clean (110) surface of molybdenum, surface Mo atom (bonded to 10 Mo, and to S of the adsorbate; level with the adsorbate-free surface's top heavy atom; one of 3 alike) beside reacted SOCl2 (split into S (on Mo), O (on Mo) and 2 × Cl (on Mo)), coverage 0.89 per nm² / RPBE ΔSCF on r2SCAN+rVV10 geometries (remark: other products may be lower) / EB(Mo 3d5/2) (EF = 0, calibrated to one experimental line): 227.77 eV / Mo 3d5/2 core-level shift with respect to the substrate line: -0.12 eV
amorphous Al₂O₃ sandwiched between Mo(110) electrodes with 6.2 additional O atoms/nm², Mo atom (bonded to 2 O at 2.19 to 2.20 Å and 7 Mo at 2.54 to 3.10 Å; in the electrode's outer plane) in a stack / LAK ΔSCF on r2SCAN geometries (remark: atoms' shifts narrowly missed their lab check; one small model of the interface; the stack has a lower, rebuilt form) / EB(Mo 3d5/2) relative to EF, calibrated to one measured peak: 228.14 eV / Mo 3d CLS vs. mean BE inside the electrode: 0.02 eV
a-SiO₂ (4.1 OH/nm²), Mo atom (in C12H31MoN4; bonded to 4 N, and to O of the surface) of reacted Mo(NtBu)2(NMe2)2 (turned into C12H31MoN4 (with H from the slab, on O)), coverage 0.34 per nm² / HSE06 ΔSCF on r2SCAN+rVV10 geometries (remark: its lab check passed, but had no case like this; one small patch, and a learned potential made the glass; the surface is metastable, as it has a lower form; its calibration, in a metal, may not carry over; other products may be lower; less sure for a transition metal in a compound) / molybdenum 3d5/2 ionisation energy referred to the adsorbate-free surface's vacuum level after calibration against a single measured line: 236.37 eV
bare wurtzite ZnO(101̄0) surface, Mo atom (in ClMoO2; bonded to 2 O and Cl, and to 2 O of the surface) of the adsorbed product of the step MoO2Cl2 → MoO2Cl* + Cl*, coverage 0.75 per nm² / r2SCAN ΔSCF on r2SCAN+rVV10 geometries (remark: its lab check passed, but had no case like this; its calibration, in a metal, may not carry over; the product may have lower forms; less sure, as electrons probably drifted into a level that the hole pulls down; functionals disagree widely; less sure for a transition metal in a compound) / molybdenum 3d5/2 ionisation energy referred to the adsorbate-free surface's vacuum level after calibration against a single measured line: 237.59 eV